{"compound": "In5PBi2Sb2", "space_group": "C2/m", "method": "DFT (r2SCAN)", "bulk modulus B [GPa]": 20}